First-principles data

We ran PBEsol+DMFT on Co2AlPb2 (P-3m1, No. 164) and found that its calculated band gap is 0.00 eV.
When Ag5Li3 (P4/mmm) (at 3 GPa) is calculated with HSE06, the calculated band gap is 0.00 eV.